DFT results

Calculations on a neutral Si-on-P antisite defect in tetragonal Ca2Cu4Si3P (P4mm) (40-atom supercell, elemental reference states) with HSE06 hybrid DFT (remark: doubtful: it includes the strain energy of another functional's geometry) yield a defect formation energy of 0.95 eV. With MACE-MPA-0 (machine-learned potential), we obtain for a neutral Fe-on-Nb antisite defect (site 2 of 5) in tetragonal Nb14WFe (P4/mmm) (32-atom supercell, elemental reference states) a defect formation energy of -0.07 eV. With HSE06 hybrid DFT, we obtain for a neutral Pb-on-Mg antisite defect (next to 4 S and 2 Se) in orthorhombic Mg2Pb4S5Se (Pmm2) (24-atom supercell, elemental reference states) a defect formation energy of 1.91 eV. With DFT (PBEsol), we obtain for a neutral Tl monovacancy (site 3 of 3) in triclinic Tl3TiOF5 (P1) (30-atom supercell, elemental reference states) a defect formation energy of 2.33 eV. Calculations on a neutral Ga-on-Zn antisite defect in tetragonal LiZn2GaSe4 (I-42m) (40-atom supercell, elemental reference states) with r2SCAN+D4 (remark: doubtful: it includes the strain energy of another functional's geometry) yield a defect formation energy of 1.58 eV. With r2SCAN meta-GGA, we obtain for a neutral H interstitial in NaCaYF6 (P3) (27-atom cell, from the pure elements) (remark: doubtful: it includes the strain energy of another functional's geometry) a defect formation energy of 2.81 eV. Calculations on a neutral P monovacancy (site 2 of 4) in rhombohedral GaAl5P6 (R3) (48-atom supercell, elemental reference states) with PET-OMat-S (machine-learned potential) yield a defect formation energy of 3.80 eV. Calculations on a neutral Ga vacancy (site 7 of 7) in InGa7PSb7 (Cm) (32-atom cell, from the pure elements) with vdW-DF2 (remark: doubtful: it includes the strain energy of another functional's geometry) yield a defect formation energy of 0.68 eV. With rMS-RPBEl, we obtain for a neutral Pt vacancy (8-fold site) in SrPt5 (P6/mmm) (36-atom cell, Sr-rich) (remark: doubtful: it includes the strain energy of another functional's geometry) a defect formation energy of 1.63 eV. Calculations on a neutral S monovacancy (next to 1 Au and 3 Cr) in cubic AuCr4GaS8 (F-43m) (28-atom supercell, elemental reference states) with SevenNet-0 (machine-learned potential) (remark: not the ground state) yield a defect formation energy of 1.77 eV. With DFT (PBEsol), we obtain for a neutral Ni monovacancy in monoclinic Co5NiAgCu (P2) (32-atom supercell, elemental reference states) a defect formation energy of 1.35 eV. With DFT (PBEsol), we obtain for a neutral Te-on-In antisite defect in rhombohedral CuInTe2 (R3m) (28-atom supercell, elemental reference states) a defect formation energy of 1.52 eV. With r2SCAN meta-GGA, we obtain for a neutral Te-on-Ga antisite defect in rhombohedral AgGaTe2 (R3m) (28-atom supercell, elemental reference states) a defect formation energy of 1.08 eV. Calculations on a neutral Mg monovacancy in monoclinic MgCoF5 (C2/c) (28-atom supercell, elemental reference states) with r2SCAN+rVV10 (remark: not the ground state) yield a defect formation energy of 11.05 eV. With r2SCAN meta-GGA, we obtain for a neutral F monovacancy (site 1 of 9) in monoclinic Li3VF6 (C2/c) (60-atom supercell, elemental reference states) a defect formation energy of 5.37 eV. With r2SCAN meta-GGA, we obtain for a neutral Al monovacancy in tetragonal SrZn2AlSi (I4mm) (25-atom supercell, elemental reference states) (remark: doubtful) a defect formation energy of 1.39 eV.